NiCuSn2 (Pmma) was studied in r2SCAN meta-GGA, where its mean net atomic charge of Ni from Bader analysis equals -0.43 e, its mean net atomic charge of Cu from Bader analysis equals -0.11 e and its mean net atomic charge of Sn from Bader analysis equals 0.27 e. Within r2SCAN meta-GGA, Nb2MnCo9 (No. 123) is found to have a mean net atomic charge of Nb from Bader analysis of 1.18 e, a mean net atomic charge of Mn from Bader analysis of 0.50 e and a mean net atomic charge of Co from Bader analysis of -0.32 e.